Computed values

Calculations on yttrium orthoscandate (space group Pmn2_1) with LAK (remark: doubtful: it includes the strain energy of another functional's geometry) yield a mixing energy relative to Sc2O3 and Y2O3 in the Pnma structure of 34.76 meV/atom.